With r2SCAN+rVV10 with HSE06 band edges, we obtain for antisite S on the Bi sublattice in thallium bismuth sulfide (R-3m, #166) an emission width at 300 K (electron capture at charge 0) of 0.28 eV.

With r2SCAN+rVV10 with HSE06 band edges, we obtain for Na substituting for Ba in barium telluride (P6₃/mmc, #194) (remark: further charges may be stable) an emission width at 300 K (electron capture at charge 0) of 0.32 eV.

With r2SCAN with HSE06 band edges, we obtain for an Al vacancy in scandium aluminate perovskite (Pnma, #62) an emission width at 300 K (electron capture at charge -2) of 0.68 eV.

With HSE06, we obtain for Fe substituting for C in 4H-silicon carbide (P6₃mc, #186) (on the 2a site, fractional coordinates 0, 0, 0.19) (remark: further charges may be stable) an emission width at 300 K (hole capture at charge 0) of 0.47 eV.